{"compound": "gaseous SiBr4", "system": "name: silicon tetrabromide", "method": "binary-encounter-Bethe (BEB) theory on Hartree-Fock orbitals with an ωB97M-V threshold", "remark": "not checked against measurements", "Maxwellian electron-impact ionization rate coefficient at T_e = 2 eV [m³/s]": 4.3e-16, "Maxwellian electron-impact ionization rate coefficient at T_e = 3 eV [m³/s]": 4e-15, "Maxwellian electron-impact ionization rate coefficient at T_e = 5 eV [m³/s]": 2.7e-14, "Maxwellian electron-impact ionization rate coefficient at T_e = 10 eV [m³/s]": 1.4e-13}
{"compound": "gaseous TiCl4(NCMe)", "system": "name: (acetonitrile)tetrachlorotitanium", "method": "binary-encounter-Bethe (BEB) theory on Hartree-Fock orbitals with an ωB97M-V threshold", "remark": "not checked against measurements; Hartree-Fock's electronic state may differ from DFT's", "Maxwellian electron-impact ionization rate coefficient at T_e = 2 eV [m³/s]": 3.6e-16, "Maxwellian electron-impact ionization rate coefficient at T_e = 3 eV [m³/s]": 3.5e-15, "Maxwellian electron-impact ionization rate coefficient at T_e = 5 eV [m³/s]": 2.6e-14, "Maxwellian electron-impact ionization rate coefficient at T_e = 10 eV [m³/s]": 1.4e-13}
{"compound": "gaseous YCl3(PH3)", "system": "name: trichloro(phosphine)yttrium", "method": "binary-encounter-Bethe (BEB) theory on Hartree-Fock orbitals with an ωB97M-V threshold", "remark": "not checked against measurements; Hartree-Fock's electronic state may differ from DFT's", "Maxwellian electron-impact ionization rate coefficient at T_e = 2 eV [m³/s]": 3.5e-16, "Maxwellian electron-impact ionization rate coefficient at T_e = 3 eV [m³/s]": 3.4e-15, "Maxwellian electron-impact ionization rate coefficient at T_e = 5 eV [m³/s]": 2.4e-14, "Maxwellian electron-impact ionization rate coefficient at T_e = 10 eV [m³/s]": 1.3e-13}
{"compound": "gaseous BMeF", "system": "name: fluoro(methyl)boron", "method": "binary-encounter-Bethe (BEB) theory on Hartree-Fock orbitals with an ωB97M-V threshold", "remark": "not checked against measurements", "Maxwellian electron-impact ionization rate coefficient at T_e = 2 eV [m³/s]": 2e-16, "Maxwellian electron-impact ionization rate coefficient at T_e = 3 eV [m³/s]": 1.2e-15, "Maxwellian electron-impact ionization rate coefficient at T_e = 5 eV [m³/s]": 6.8e-15, "Maxwellian electron-impact ionization rate coefficient at T_e = 10 eV [m³/s]": 3.5e-14}
{"compound": "gaseous WF4(NH2)", "system": "name: amidotetrafluorotungsten", "method": "binary-encounter-Bethe (BEB) theory on Hartree-Fock orbitals with an ωB97M-V threshold", "remark": "not checked against measurements; Hartree-Fock's electronic state may differ from DFT's", "Maxwellian electron-impact ionization rate coefficient at T_e = 2 eV [m³/s]": 8.3e-17, "Maxwellian electron-impact ionization rate coefficient at T_e = 3 eV [m³/s]": 7e-16, "Maxwellian electron-impact ionization rate coefficient at T_e = 5 eV [m³/s]": 5.7e-15, "Maxwellian electron-impact ionization rate coefficient at T_e = 10 eV [m³/s]": 4.1e-14}
{"compound": "gaseous ZrF4(OMe2)", "system": "name: (dimethyl ether)tetrafluorozirconium", "method": "binary-encounter-Bethe (BEB) theory on Hartree-Fock orbitals with an ωB97M-V threshold", "remark": "not checked against measurements; Hartree-Fock's electronic state may differ from DFT's", "Maxwellian electron-impact ionization rate coefficient at T_e = 2 eV [m³/s]": 4.9e-17, "Maxwellian electron-impact ionization rate coefficient at T_e = 3 eV [m³/s]": 6.8e-16, "Maxwellian electron-impact ionization rate coefficient at T_e = 5 eV [m³/s]": 7.3e-15, "Maxwellian electron-impact ionization rate coefficient at T_e = 10 eV [m³/s]": 5.7e-14}
{"compound": "gaseous AsO2", "system": "name: arsenic dioxide", "method": "binary-encounter-Bethe (BEB) theory on Hartree-Fock orbitals with an ωB97M-V threshold", "remark": "not checked against measurements; its ionization threshold is unsure", "Maxwellian electron-impact ionization rate coefficient at T_e = 2 eV [m³/s]": 5.2e-17, "Maxwellian electron-impact ionization rate coefficient at T_e = 3 eV [m³/s]": 5.8e-16, "Maxwellian electron-impact ionization rate coefficient at T_e = 5 eV [m³/s]": 4.8e-15, "Maxwellian electron-impact ionization rate coefficient at T_e = 10 eV [m³/s]": 3e-14}
{"compound": "gaseous Si(NCO)4", "system": "name: tetrakis(isocyanato)silane", "method": "binary-encounter-Bethe (BEB) theory on Hartree-Fock orbitals with an ωB97M-V threshold", "remark": "not checked against measurements", "Maxwellian electron-impact ionization rate coefficient at T_e = 2 eV [m³/s]": 1.5e-16, "Maxwellian electron-impact ionization rate coefficient at T_e = 3 eV [m³/s]": 1.6e-15, "Maxwellian electron-impact ionization rate coefficient at T_e = 5 eV [m³/s]": 1.3e-14, "Maxwellian electron-impact ionization rate coefficient at T_e = 10 eV [m³/s]": 8.7e-14}
{"compound": "gaseous OsS3", "system": "name: osmium trisulfide", "method": "binary-encounter-Bethe (BEB) theory on Hartree-Fock orbitals with an ωB97M-V threshold", "remark": "not checked against measurements; Hartree-Fock's electronic state may differ from DFT's", "Maxwellian electron-impact ionization rate coefficient at T_e = 2 eV [m³/s]": 4.6e-16, "Maxwellian electron-impact ionization rate coefficient at T_e = 3 eV [m³/s]": 3.8e-15, "Maxwellian electron-impact ionization rate coefficient at T_e = 5 eV [m³/s]": 2.4e-14, "Maxwellian electron-impact ionization rate coefficient at T_e = 10 eV [m³/s]": 1.1e-13}
{"compound": "gaseous Zn(SMe)2", "system": "name: bis(methanethiolato)zinc", "method": "binary-encounter-Bethe (BEB) theory on Hartree-Fock orbitals with an ωB97M-V threshold", "remark": "not checked against measurements", "Maxwellian electron-impact ionization rate coefficient at T_e = 2 eV [m³/s]": 8e-16, "Maxwellian electron-impact ionization rate coefficient at T_e = 3 eV [m³/s]": 5.3e-15, "Maxwellian electron-impact ionization rate coefficient at T_e = 5 eV [m³/s]": 2.9e-14, "Maxwellian electron-impact ionization rate coefficient at T_e = 10 eV [m³/s]": 1.3e-13}
{"compound": "gaseous SbHCl", "system": "name: chlorohydridoantimony", "method": "binary-encounter-Bethe (BEB) theory on Hartree-Fock orbitals with an ωB97M-V threshold", "remark": "not checked against measurements", "Maxwellian electron-impact ionization rate coefficient at T_e = 2 eV [m³/s]": 4e-16, "Maxwellian electron-impact ionization rate coefficient at T_e = 3 eV [m³/s]": 2.8e-15, "Maxwellian electron-impact ionization rate coefficient at T_e = 5 eV [m³/s]": 1.6e-14, "Maxwellian electron-impact ionization rate coefficient at T_e = 10 eV [m³/s]": 7.1e-14}
{"compound": "gaseous NiClBr", "system": "name: bromochloronickel", "method": "binary-encounter-Bethe (BEB) theory on Hartree-Fock orbitals with an ωB97M-V threshold", "remark": "not checked against measurements; Hartree-Fock's electronic state may differ from DFT's", "Maxwellian electron-impact ionization rate coefficient at T_e = 2 eV [m³/s]": 2.3e-16, "Maxwellian electron-impact ionization rate coefficient at T_e = 3 eV [m³/s]": 2.1e-15, "Maxwellian electron-impact ionization rate coefficient at T_e = 5 eV [m³/s]": 1.4e-14, "Maxwellian electron-impact ionization rate coefficient at T_e = 10 eV [m³/s]": 7.3e-14}